DFT results

With r²SCAN+U, we obtain for AgPdCrO4 (Imma) (at 300 K) a cubic force at classical thermal amplitudes (% of harmonic) of 15, a 4ph percentage of the scattering rate of heat-carrying modes of 6 and a percentage of lattice thermal conductivity from wave-like tunnelling of 4.
Calculations on conduction electrons in Ba3Ta2O8 (R-3m, rhombohedral) with r²SCAN+SOC yield a thermoelectric power at 600 K and a carrier density of 1e+18 cm⁻³ of -482 μV K⁻¹, a thermoelectric power at 600 K and a carrier density of 1e+19 cm⁻³ of -287 μV K⁻¹ and a thermoelectric power at 600 K and a carrier density of 1e+20 cm⁻³ of -116 μV K⁻¹.
With r2SCAN, we obtain for Ca2BiO2(AsO4) (Cmc21, orthorhombic) (at 600 K) a phononic part of the thermal conductivity for heat flow along the crystallographic a axis of 1.1 W/(m K), a κ_lat (b axis) of 0.75 W/(m K) and a κL,c of 1.6 W/(m K).
Calculations on CsSb2S4 (P-1, triclinic) (at 300 K) with r²SCAN+rVV10 yield a lattice thermal conductivity of 0.98 W/(m K), a phonon thermal conductivity of the isotopically pure crystal of 0.98 W/(m K), a lattice thermal conductivity κL for 100 nm grains of 0.78 W/(m K), a lattice thermal diffusivity (D_lat) of 0.71 mm²/s, an isochoric volumetric heat capacity of 1.37 MJ/(m³ K) and a heat-capacity-weighted phonon–phonon linewidth in per cent of frequency of 4.3.
With r2SCAN, we obtain for Zr6Ni16Ge7 (Fm-3m, cubic) a ħω_max of 39 meV.
Calculations on p-type transport in BaMg2Si2 (I4/mmm, tetragonal) with HSE06+SOC yield a thermoelectric power at 900 K and a carrier density of 1e+18 cm⁻³ of 4 μV K⁻¹, a thermoelectric power at 900 K and a carrier density of 1e+19 cm⁻³ of 5 μV K⁻¹, a thermoelectric power at 900 K and a carrier density of 1e+20 cm⁻³ of 9 μV K⁻¹ and a thermoelectric power at 900 K and a carrier density of 1e+21 cm⁻³ of 34 μV K⁻¹.
Calculations on hexagonal GaS with r²SCAN+rVV10 yield an a-axis CTE at 300 K of 7.5 ppm/°C, a thermal expansion coefficient along the b axis at 300 K of 7.5 ppm/°C and an αc(300 K) of 12.9 ppm/°C.
With HSE06, we obtain for InAlO3 (P63/mmc, hexagonal) a high-frequency relative permittivity of 3.50, a refractive index n of 1.87, a birefringence of 0.066, a below-gap reflectance of 0.092 and a clamped-ion polarisability of 5.89 Å³ per formula unit.